Calculations on Ta8HgSe in P4mm (compare: mixture) with LDA against the same mixture yield a formation energy with respect to competing phases (LDA) of 59 meV atom⁻¹.

Calculations on Rh3Sn in I4/mmm with DFT-r2SCAN yield a magnetization M of 0.2 Bohr magnetons per atom.